First-principles data

1. ZnInGaO4 (space group R3m, No. 160), Cr interstitial defect (Cr_i), in the growth that favours it most, with chemical potentials relative to the elements of -1.77 eV for Cr: r2SCAN with HSE06 band edges (remark: a lower state may be missing; an unsure finite-size correction; the guest may have taken a host atom's site; not checked against measurements) E_form at the VBM (q = +5) -5.64 eV, E_form at the VBM (q = +4) -5.39 eV
2. dehydrated amorphous SiO2 with strained, exposed Si sites and 1.4 free OH/nm², surface Si atom (bonded to 4 O, and to N of the adsorbate; 1.5 Å below the adsorbate-free surface's top heavy atom) beside intact adsorbed SiMe3(NMe2), coverage 0.69 per nm²: r2SCAN+rVV10 (remark: one small patch, and a learned potential made the glass; the surface is metastable, as it has a lower form) minimum Si–O bond length 1.71 Å, longest Si–O bond length 1.77 Å, surface–adsorbate Si–N bond length 1.94 Å